{"formula": "Ca2CuRuO6", "sg": "P2_1/c, #14", "xc": "r²SCAN", "shear elastic modulus [GPa]": 74.0, "Young's modulus E [GPa]": 193, "transverse contraction ratio": 0.30, "crystal density [g/cm³]": 5.11, "bulk modulus B [GPa]": 164, "universal anisotropy index A^U": 0.14}
{"formula": "WRu3", "sg": "Pm-3m", "xc": "r²SCAN", "shear elastic modulus [GPa]": 179, "Young's modulus E [GPa]": 455, "transverse contraction ratio": 0.27, "crystal density [g/cm³]": 14.4, "bulk modulus B [GPa]": 334, "universal anisotropy index A^U": 0.70}
{"formula": "MoPd6Ga", "sg": "P4/mmm", "xc": "r²SCAN", "shear elastic modulus [GPa]": 78.8, "Young's modulus E [GPa]": 208, "transverse contraction ratio": 0.32, "crystal density [g/cm³]": 11.3, "bulk modulus B [GPa]": 194, "universal anisotropy index A^U": 0.31}
{"formula": "Bi25FeO39", "sg": "P1, #1", "xc": "r2SCAN+U", "shear elastic modulus [GPa]": 30.9, "Young's modulus E [GPa]": 76.6, "transverse contraction ratio": 0.24, "crystal density [g/cm³]": 9.12, "bulk modulus B [GPa]": 48.3, "universal anisotropy index A^U": 0.60}
{"formula": "Ac3AuO6", "sg": "P2/m, #10", "xc": "r²SCAN", "shear elastic modulus [GPa]": 48.6, "Young's modulus E [GPa]": 128, "transverse contraction ratio": 0.31, "crystal density [g/cm³]": 9.51, "bulk modulus B [GPa]": 110, "universal anisotropy index A^U": 0.83}
{"formula": "Sr2CaNpO6", "sg": "P21/c", "xc": "r²SCAN", "shear elastic modulus [GPa]": 52.7, "Young's modulus E [GPa]": 136, "transverse contraction ratio": 0.29, "crystal density [g/cm³]": 6.05, "bulk modulus B [GPa]": 111, "universal anisotropy index A^U": 0.12}
{"formula": "C32H28F6N8O4Zn", "sg": "P-1, #2", "xc": "r2SCAN+rVV10", "shear elastic modulus [GPa]": 6.2, "Young's modulus E [GPa]": 16.3, "transverse contraction ratio": 0.32, "crystal density [g/cm³]": 1.67, "bulk modulus B [GPa]": 13.4, "universal anisotropy index A^U": 2.7}
{"formula": "GaNb4Te4Se4", "sg": "F-43m, #216", "xc": "r2SCAN+rVV10", "shear elastic modulus [GPa]": 27.9, "Young's modulus E [GPa]": 72.5, "transverse contraction ratio": 0.30, "crystal density [g/cm³]": 6.40, "bulk modulus B [GPa]": 60.9, "universal anisotropy index A^U": 0.01}